Si-Si bond cleavage in SiH₂(OH)-SiH₃ (a cluster model of silicon) by HF₂⁻ in aqueous solution (3 further explicit waters, etchant at 1 mol/L, associative path) was studied in LC-ωPBE-D3(BJ)/SMD//B3LYP-D4 (remark: this method missed its lab check), where its maximum Gibbs energy rise from the reactants or any minimum to a later transition state at 25 °C equals 80.9 kJ/mol and its base-10 logarithm of the per-bond Eyring rate in s⁻¹ at 25 °C and an etchant concentration of 1 mol L⁻¹ equals -1.4.

the OH⁻-induced splitting of the Si–N bond of the water-solvated silicon nitride cluster Si(NHSiH₃)(NH₂)₂-NHSiH₃ (3 further explicit waters, etchant at 1 mol/L, an alternative to the lowest path found, associative path) was studied in r2SCAN-D4/SMD//B3LYP-D4 (remark: this method missed its lab check; ωB97M-V's Si-N barriers are far below those from measured etch rates), where its maximum Gibbs energy rise from the reactants or any minimum to a later transition state at 25 °C equals 55.8 kJ/mol.

Within PBE0-D3(BJ)/SMD//B3LYP-D4, the aqueous cleavage of the Si-H bond of SiH2(SiH3)-H (a cluster model of silicon) by OH⁻ (3 further explicit waters, etchant at 1 mol/L, an alternative to the lowest path found, associative path) (remark: this method missed its lab check) is found to have a maximum Gibbs energy rise from the reactants or any minimum to a later transition state at 25 °C of 76.6 kJ/mol.

Within PBE0-D3(BJ)/SMD//B3LYP-D4, the aqueous cleavage of the Si-O bond of Si(CH=CH2)(OH)2-OSiH3 (a cluster model of a low-k film or a silane's monolayer) by H3PO4 (3 further explicit waters, etchant at 1 mol/L, a second alternative to the lowest path found, associative path) (remark: this method missed its lab check) is found to have a maximum Gibbs energy rise from the reactants or any minimum to a later transition state at 25 °C of 86.2 kJ/mol.

Within r2SCAN-D4/SMD//B3LYP-D4, Si-O cleavage by aqueous HO₂⁻ (O-O bond preserved) in a SiF₃-OSi(OH)₃ cluster representing SiO₂ (3 further explicit waters, etchant at 1 mol/L, associative path) (remark: this method missed its lab check) is found to have a Gibbs free energy of activation ΔG‡ at 25 °C for the greatest climb from the reactants or any previously reached minimum (whether or not on the path) of 50.1 kJ/mol and a base-10 logarithm of the per-bond Eyring rate in s⁻¹ at 25 °C and an etchant concentration of 1 mol L⁻¹ of 4.0.

Within ωB97M-V/C-PCM//B3LYP-D4, Ge–H bond scission by HF(aq) in the Ge(SiH₃)₂F–H cluster model of SiGe (3 further explicit waters, etchant at 1 mol/L, associative path) (remark: this method missed its lab check; ωB97M-V's barriers for Ge and SiGe are far above those from measured etch rates) is found to have a maximum Gibbs energy rise from the reactants or any minimum to a later transition state at 25 °C of 129.7 kJ/mol and a base-10 logarithm of the per-bond Eyring rate in s⁻¹ at 25 °C and an etchant concentration of 1 mol L⁻¹ of -9.9.

Within r2SCAN-D4/SMD//B3LYP-D4, the aqueous cleavage of the Sn-O bond of Sn(OH)3-OZn(OH)(H2O)2 (a cluster model of an oxide of In, Ga, Zn or Sn, such as IGZO or ITO) by HF2⁻ (3 further explicit waters, etchant at 1 mol/L, an alternative to the lowest path found, a path on which the metal first binds the new group) (remark: this method missed its lab check; the metal has fewer neighbors than in many solids, so may react far more easily than its film; the metal may hold too few waters; ωB97M-V's barriers on metals are below measured ones; forms with a further bridge, which can be much lower, were left out) is found to have a maximum Gibbs energy rise from the reactants or any minimum to a later transition state at 25 °C of 68.7 kJ/mol.

the Si(OSiH₃)₂(NH₂)-NHSiH₃ + OH⁻ reaction in water (Si–N cleavage, silicon oxynitride cluster model) (3 further explicit waters, etchant at 1 mol/L, associative path) was studied in LC-ωPBE-D3(BJ)/SMD//B3LYP-D4 (remark: this method missed its lab check; probably overstates the barrier, as another protonated group would leave first; ωB97M-V's Si-N barriers are far below those from measured etch rates), where its Gibbs free energy of activation ΔG‡ at 25 °C for the greatest climb from the reactants or any previously reached minimum (whether or not on the path) equals 55.7 kJ/mol and its base-10 logarithm of the per-bond Eyring rate in s⁻¹ at 25 °C and an etchant concentration of 1 mol L⁻¹ equals 3.0.

Within ωB97M-V/SMD//B3LYP-D4, the aqueous cleavage of the Si-H bond of Si(OSiH3)2(SiH3)-H (a cluster model of silicon's native oxide) by HF2⁻ (3 further explicit waters, etchant at 1 mol/L, an alternative to the lowest path found, associative path) (remark: this method missed its lab check; rough, as a constrained structure stands in for a saddle) is found to have a maximum Gibbs energy rise from the reactants or any minimum to a later transition state at 25 °C of 94.9 kJ/mol.

the breaking of the Si–N bond by two molecules of aqueous HF in a Si(NH₂)₂(OH)-NHSiH₃ cluster representing silicon nitride (3 further explicit waters, etchant at 1 mol/L, its parts already together, associative path) was studied in ωB97M-V/SMD//B3LYP-D4 (remark: this method missed its lab check; probably overstates the barrier, as another protonated group would leave first; ωB97M-V's Si-N barriers are far below those from measured etch rates), where its maximum Gibbs energy rise from the reactants or any minimum to a later transition state at 25 °C equals 50.9 kJ/mol and its base-10 logarithm of the per-bond Eyring rate in s⁻¹ at 25 °C and a pre-associated etchant concentration of 1 mol L⁻¹ equals 3.9.

the aqueous SiH₂(SiH₃)-SiH₃ + H2O reaction assisted by HF (Si–Si cleavage in a cluster model of silicon) (3 further explicit waters, etchant at 1 mol/L, direct path with no adduct) was studied in PBE0-D3(BJ)/SMD//B3LYP-D4 (remark: this method missed its lab check), where its maximum Gibbs energy rise from the reactants or any minimum to a later transition state at 25 °C equals 142.7 kJ/mol and its base-10 logarithm of the per-bond Eyring rate in s⁻¹ at 25 °C and an etchant concentration of 1 mol L⁻¹ equals -12.2.

the aqueous cleavage of the In-Sb bond of In(OH)2(H2O)-SbH2 (a cluster model of InSb) by acid hydrolysis with H3O⁺ (3 further explicit waters, etchant at 1 mol/L, hydrolysis) was studied in ωB97M-V/C-PCM//B3LYP-D4 (remark: this method missed its lab check; the metal has fewer neighbors than in many solids, so may react far more easily than its film; the metal may hold too few waters; ωB97M-V's barriers on metals are below measured ones), where its maximum Gibbs energy rise from the reactants or any minimum to a later transition state at 25 °C equals 127.1 kJ/mol and its base-10 logarithm of the per-bond Eyring rate in s⁻¹ at 25 °C and an etchant concentration of 1 mol L⁻¹ equals -9.5.

the Sn–O bond-breaking reaction of the SnO₂ model cluster Sn(OH)₃-OSn(OH)₃ with AcOH in water (3 further explicit waters, etchant at 1 mol/L, an alternative to the lowest path found, a path on which the metal first binds the new group) was studied in ωB97M-V/C-PCM//B3LYP-D4 (remark: this method missed its lab check; the metal has fewer neighbors than in many solids, so may react far more easily than its film; the metal may hold too few waters; ωB97M-V's barriers on metals are below measured ones; forms with a further bridge, which can be much lower, were left out), where its maximum Gibbs energy rise from the reactants or any minimum to a later transition state at 25 °C equals 55.2 kJ/mol.

Within ωB97M-V/C-PCM//B3LYP-D4, the aqueous cleavage of the Si-Si bond of Si(OSiH3)3-SiH3 (a cluster model of silicon under its native oxide) by water (3 further explicit waters, in pure water, an alternative to the lowest path found, associative path) (remark: this method missed its lab check) is found to have a maximum Gibbs energy rise from the reactants or any minimum to a later transition state at 25 °C of 129.2 kJ/mol.

Within ωB97M-V/C-PCM//B3LYP-D4, the aqueous oxidation of the Si-C bond of SiF3-CH3 (a cluster model of a low-k organosilicate) by peracetic acid (3 further explicit waters, etchant at 1 mol/L, multistep oxidation) (remark: this method missed its lab check; probably too high, as this functional overestimates saddles with a long O-O bond) is found to have a maximum Gibbs energy rise from the reactants or any minimum to a later transition state at 25 °C of 158.1 kJ/mol and a base-10 logarithm of the per-bond Eyring rate in s⁻¹ at 25 °C and an etchant concentration of 1 mol L⁻¹ of -14.9.

Within PBE0-D3(BJ)/SMD//B3LYP-D4, H₃PO₄-mediated Ga–As bond scission in the GaAs model cluster GaCl₂(H₂O)-AsH₂ in water (3 further explicit waters, etchant at 1 mol/L, an alternative to the lowest path found, a path on which the metal first binds the new group) (remark: this method missed its lab check; the metal has fewer neighbors than in many solids, so may react far more easily than its film; the metal may hold too few waters; ωB97M-V's barriers on metals are below measured ones) is found to have a maximum Gibbs energy rise from the reactants or any minimum to a later transition state at 25 °C of 50.4 kJ/mol.

the Si(NH₂)F₂-NH₂ + HF reaction in water (Si–N bond breaking, silicon nitride cluster model) (3 further explicit waters, etchant at 1 mol/L, associative path) was studied in r2SCAN-D4/SMD//B3LYP-D4 (remark: this method missed its lab check; ωB97M-V's Si-N barriers are far below those from measured etch rates), where its maximum Gibbs energy rise from the reactants or any minimum to a later transition state at 25 °C equals 54.1 kJ/mol and its base-10 logarithm of the per-bond Eyring rate in s⁻¹ at 25 °C and an etchant concentration of 1 mol L⁻¹ equals 3.3.

the aqueous cleavage of the In-O bond of In(OH)2(H2O)-OIn(OH)2(H2O) (a cluster model of In2O3) by acid hydrolysis with H3O⁺ (3 further explicit waters, etchant at 1 mol/L, hydrolysis) was studied in ωB97M-V/C-PCM//B3LYP-D4 (remark: this method missed its lab check; the metal has fewer neighbors than in many solids, so may react far more easily than its film; the metal may hold too few waters; ωB97M-V's barriers on metals are below measured ones; forms with a further bridge, which can be much lower, were left out), where its maximum Gibbs energy rise from the reactants or any minimum to a later transition state at 25 °C equals 65.8 kJ/mol and its base-10 logarithm of the per-bond Eyring rate in s⁻¹ at 25 °C and an etchant concentration of 1 mol L⁻¹ equals 1.3.

Si–C bond cleavage in the SiC or SiCO cluster model Si(OH)₃-CH₂SiH₃ by HF in aqueous solution (no further explicit waters, etchant at 1 mol/L, an alternative to the lowest path found, direct path with no adduct) was studied in ωB97M-V/SMD//B3LYP-D4 (remark: this method missed its lab check), where its maximum Gibbs energy rise from the reactants or any minimum to a later transition state at 25 °C equals 160.0 kJ/mol.

the aqueous cleavage of the Si-C bond of SiF3-CH(SiH3)2 (a cluster model of SiC or SiCO) by HF2⁻ (3 further explicit waters, etchant at 1 mol/L, associative path) was studied in LC-ωPBE-D3(BJ)/SMD//B3LYP-D4 (remark: this method missed its lab check), where its maximum Gibbs energy rise from the reactants or any minimum to a later transition state at 25 °C equals 112.5 kJ/mol and its base-10 logarithm of the per-bond Eyring rate in s⁻¹ at 25 °C and an etchant concentration of 1 mol L⁻¹ equals -6.9.

H₂SO₄-mediated Si–O bond scission in the SiO₂ model cluster Si(OH)₃-OSi(OH)₃ in water (3 further explicit waters, etchant at 1 mol/L, its parts already together, associative path) was studied in LC-ωPBE-D3(BJ)/SMD//B3LYP-D4 (remark: this method missed its lab check), where its maximum Gibbs energy rise from the reactants or any minimum to a later transition state at 25 °C equals 62.5 kJ/mol and its base-10 logarithm of the per-bond Eyring rate in s⁻¹ at 25 °C and a pre-associated etchant concentration of 1 mol L⁻¹ equals 1.8.

Within ωB97M-V/C-PCM//B3LYP-D4, aqueous-phase Ge–H bond breaking by the HF₂⁻ ion in Ge(GeH₃)₂F-H (a molecular model of germanium) (3 further explicit waters, etchant at 1 mol/L, an alternative to the lowest path found, direct path with no adduct) (remark: this method missed its lab check; ωB97M-V's barriers for Ge and SiGe are far above those from measured etch rates) is found to have a maximum Gibbs energy rise from the reactants or any minimum to a later transition state at 25 °C of 128.8 kJ/mol.

Within PBE0-D3(BJ)/SMD//B3LYP-D4, ethylenediamine-assisted hydrolysis of the Si–O bond in Si(OSiH₃)₂(OH)-OSiH₃ (SiO₂ cluster model) in aqueous solution (3 further explicit waters, etchant at 1 mol/L, an alternative to the lowest path found, associative path) (remark: this method missed its lab check) is found to have a maximum Gibbs energy rise from the reactants or any minimum to a later transition state at 25 °C of 53.3 kJ/mol.

the reaction of OH⁻(aq) with the low-k SiOCH model cluster Si(CH₃)₂(OH)-CH₃ that cleaves the Si–C bond (3 further explicit waters, etchant at 1 mol/L, an alternative to the lowest path found, associative path) was studied in PBE0-D3(BJ)/SMD//B3LYP-D4 (remark: this method missed its lab check), where its maximum Gibbs energy rise from the reactants or any minimum to a later transition state at 25 °C equals 152.6 kJ/mol.